Computed values

At the r2SCAN level, a (001) slab of SrIrPtSn2 (P4/nmm, #129) (terminated by Sn over 2 Pt) shows an E_vac − EF of 4.47 eV.